formula, symmetry, theory, result
Zn5S2SeTe2, R3m, r2SCAN, atomic volume 23.7 Å^3/atom
CaRu4Ge6, I-42m, MACE-MPA-0 (machine-learned potential), frequency of the lowest Γ-point optical mode (negative values denote imaginary frequencies) 79.30 cm^-1